{"compound": "zirconium nitride bromide (ZrNBr)", "system": "sheet", "method": "DFT (PBE)", "computed widest gap in the density of states around EF [eV]": 1.679, "computed ε(lowest unoccupied) − ε(highest occupied) [eV]": 1.679}